Computed values

amorphous InGaZnO4 (a-InGaZnO4), O atom (neighbours Ga at 1.88 Å (which has 4 O), Zn at 1.95 Å (4 O), Ga at 1.98 Å (4 O), Zn at 2.26 Å (5 O)), pristine structure from quench run 5, 1 eV line broadening, absolute energy scale set by the measured peak of ZnO
functional: r2SCAN with half a core hole
remark: not checked against measurements; a learned potential made the glass
peak photoabsorption cross section in the single-peaked O K-edge spectrum: 1.52 Mb